Computed values

SrMgSeTe (space group R3m) was studied in AM05, where its volume equals 28.3 A^3/atom.
Within DFT (LDA), a (100) slab of Zr2O2STe (space group P21) (11.6 Å thick film) is found to have a valence band maximum below the vacuum level of 5.51 eV.
CdMg3Se4 (space group P-43m) was studied in hybrid DFT (HSE06), where its calculated E_gap equals 2.90 eV.
The (100) surface of NbMo2 (space group Fmmm) (6.4 Å film) was studied in DFT (PBE), where its electronic density of states near the Fermi level (within about 0.2 eV) equals 1.417 states/eV per atom.